First-principles data

transition-state theory on ωB97M-V//r²SCAN+rVV10 gives dicarbonyl(cyclopentadienyl)cobalt adsorbed on a full inhibitor layer of acetic acid (bound by AcOH + OH* → C2H3O2* + H2O; 3.4 per nm²) on amorphous SiO$_{2}$ with 4.1 OH/nm² (1.45 nm² cell) (remark: not checked against measurements; one patch of a glass that a learned potential made; the slab has a lower form; with estimated vibrations) an Arrhenius activation energy of molecular desorption at 250 °C of 0.61 eV, a decadic logarithm of the molecular desorption rate constant in s⁻¹ at 150 °C of 9.9, a decadic logarithm of the molecular desorption rate constant in s⁻¹ at 250 °C of 11.3 and a decadic logarithm of the molecular desorption rate constant in s⁻¹ at 350 °C of 12.2. transition-state theory on r²SCAN+rVV10 gives bis(ethylcyclopentadienyl)ruthenium adsorbed on a full inhibitor layer of phenol (bound by phenol → C6H5O* + ½ H2; 2.5 per nm²) on pristine Ru(0001) (1.57 nm² cell) (remark: not checked against measurements; with estimated vibrations) an Arrhenius activation energy of molecular desorption at 250 °C of 0.84 eV, a log10 of the frequency factor for molecular desorption in s⁻¹ at 250 °C of 18.2, a decadic logarithm of the molecular desorption rate constant in s⁻¹ at 150 °C of 8.2, a decadic logarithm of the molecular desorption rate constant in s⁻¹ at 250 °C of 10.1 and a decadic logarithm of the molecular desorption rate constant in s⁻¹ at 350 °C of 11.4. transition-state theory on r²SCAN+rVV10 predicts that trimethylindium adsorbed on a full inhibitor layer of aniline (bound by aniline → C6H6N* + ½ H2; 4.5 per nm²) on bare TiN(100) surface (1.78 nm² cell) (remark: not checked against measurements; with estimated vibrations) has an Arrhenius activation energy of molecular desorption at 250 °C of 0.47 eV, a log10 of the frequency factor for molecular desorption in s⁻¹ at 250 °C of 16.3, a decadic logarithm of the molecular desorption rate constant in s⁻¹ at 150 °C of 10.7, a decadic logarithm of the molecular desorption rate constant in s⁻¹ at 250 °C of 11.8 and a decadic logarithm of the molecular desorption rate constant in s⁻¹ at 350 °C of 12.5. transition-state theory on r²SCAN+rVV10 predicts that bis(acetylacetonato)dioxomolybdenum adsorbed on a full inhibitor layer of aniline (bound by aniline + OH* → C6H6N* + H2O; 4.5 per nm²) on amorphous Al2O3 with 7.2 OH per nm² (1.11 nm² cell) (remark: not checked against measurements; crowded by its periodic images; one patch of a glass that a learned potential made; the slab has a lower form; with estimated vibrations) has an Arrhenius activation energy of molecular desorption at 250 °C of 0.72 eV, a log10 of the frequency factor for molecular desorption in s⁻¹ at 250 °C of 18.6, a decadic logarithm of the molecular desorption rate constant in s⁻¹ at 150 °C of 10.0, a decadic logarithm of the molecular desorption rate constant in s⁻¹ at 250 °C of 11.7 and a decadic logarithm of the molecular desorption rate constant in s⁻¹ at 350 °C of 12.7.